DFT results

Within r2SCAN+rVV10, C<sub>14</sub>H<sub>8</sub>Br<sub>2</sub>N<sub>2</sub>O<sub>2</sub>Re (P-1, No. 2) is found to have an energy of formation of -0.18 eV per atom.
Within r2SCAN meta-GGA, Pt<sub>2</sub>SrBa (P-6m2, No. 187) is found to have a calculated band gap with spin-orbit coupling of 0.00 eV.
Within r2SCAN meta-GGA, NiTmSi<sub>2</sub> (Cmcm, No. 63) is found to have an energy of formation of -0.86 eV per atom.
ScMgTlCl<sub>6</sub> (P-31c, No. 163) was studied in r2SCAN+rVV10, where its electrons per atom (filled shells, Tl 6s) equals 2.0, its band centre from the valence band top (filled shells, Tl 6s) equals -2.71 eV, its electrons per atom (filled shells, Tl 6p) equals 0.7, its electrons per atom (filled shells, Sc 3d) equals 1.5, its electrons per atom (filled shells, Cl 3p) equals 5.6 and its band centre from the valence band top (filled shells, Cl 3p) equals -2.10 eV.